DFT results

A neutral Cr-on-Ta antisite (site 1 of 2) in Ti2CrTa3C6 (C2/m) (24-atom cell) was studied in HSE, where its density of states within about 0.4 eV of the Fermi energy equals 0.151 states/eV per atom, its spin polarization around the Fermi energy equals -17.74 %, its total magnetic moment per cell equals 7.449 μ_B and its maximum atom-resolved spin moment equals 2.423 μ_B. Within HSEsol, a (101̄0)-oriented RhZrAs surface (P6̄2m, #189) (22.9 Å film) is found to have a theoretical band gap E_g of 0.00 eV. Within r2SCAN+rVV10, ZrS₃ (P2₁/m, #11) is found to have a theoretical largest gap near E_F of 1.436 eV and a theoretical occupied-unoccupied gap of 1.436 eV. Measurements on ZrS3 (P21/m) find an optical gap of 2.2 eV (ZrSe3 type, optical absorption). V₂ZnO₄ (P3m1, #156) was studied in r²SCAN, where its unit-cell parameter a equals 5.922 Å and its lattice parameter c equals 14.57 Å.